First-principles data

a 6-atom Rh cluster on α-cristobalite SiO2(101) with 4.9 Si-CH3 per nm², lowest form found, unreacted with the surface / DFT (PBEsol) (remark: the same calculation in r2SCAN+rVV10 missed its lab check; rests on an intact structure that is metastable against reacting with the surface) / energy per atom relative to the bulk metal: 2.78 eV / binding energy per atom against free atoms (positive if bound): 3.89 eV / energy to split into adsorbed clusters of 4 and 2 atoms: 3.26 eV / energy to split into adsorbed clusters of 3 and 3 atoms: 4.92 eV
Mo_2 adsorbed on Si(100)-(2×1) with every dimer terminated as OH–Si–Si–H and all OH ends on the same side of the row, best structure found, including reacted configurations / r²SCAN+rVV10 (remark: this method missed its lab check; an atom lies within the surface; it reacts with the surface, and a lower structure may well be missing) / energy per atom relative to the bulk metal: 2.68 eV / binding energy per atom against free atoms (positive if bound): 3.30 eV